crystal  symmetry  theory  total magnetic moment per atom [μB/atom]
AgVO(AsO4)  P21/c  r2SCAN+U  0.0